Simulation summary

| Compound | Symmetry | System | Theory | Substitution energy [eV] |
|---|---|---|---|---|
| chalcopyrite ZnSiP₂ | I4̄2d | rhodium incorporated on the zinc sublattice (Rh_{Zn}), 1 in 8 | r2SCAN+D3(BJ) | 1.05 |
| hexagonal BaTiBi₃ | P6₃/mmc | calcium incorporated on the barium sublattice (Ca_{Ba}), 1 in 6 | r²SCAN | 1.24 |